First-principles data

When amorphous Al51Hf26Y23 oxide is calculated with r²SCAN+rVV10 (remark: a learned potential made the glass), the mean Z*_Al is 2.83 e, the mean Z*_Hf is 4.61 e, the mean Z*_O is -2.15 e and the mean Z*_Y is 3.72 e.
When amorphous Sb17Ge5Se58Te20 is calculated with r²SCAN+rVV10 (remark: a learned potential made the glass), the harmonic c_V at 500 K is 0.257 J g⁻¹ K⁻¹ and the harmonic c_V at 600 K is 0.258 J g⁻¹ K⁻¹.
When melt-quenched amorphous SiBOxNy (Si:B = 90:10, O:N = 75:25) is calculated with r²SCAN+rVV10 (remark: a learned potential made the glass), the longitudinal sound speed c_L is 6.86 km s⁻¹ and the S-wave velocity is 4.07 km s⁻¹.
When amorphous Sn47In44W9 oxide is calculated with r²SCAN+rVV10 (remark: a learned potential made the glass), the harmonic c_V at 100 K is 0.157 J g⁻¹ K⁻¹, the harmonic c_V at 150 K is 0.229 J g⁻¹ K⁻¹, the harmonic c_V at 200 K is 0.285 J g⁻¹ K⁻¹, the harmonic c_V at 250 K is 0.327 J g⁻¹ K⁻¹, the harmonic c_V at room temperature is 0.358 J g⁻¹ K⁻¹ and the harmonic c_V at 400 K is 0.397 J g⁻¹ K⁻¹.